compound & theory & ideal work of separation [J/m2] & shortest film–substrate distance [Å] & interface dipole (ID) [eV] \\
\hline
cubic CdTe(110) on top of rhombohedral Ba3As2O8(01-12) & r2SCAN+rVV10 & 0.436 & 2.23 & 1.07 \\